crystal; symmetry; method; result
CsCdAs; C2/m; PBEsol; me* 0.16 m0
Br4 Hg1 Li2; P-42m; r2SCAN; εs 7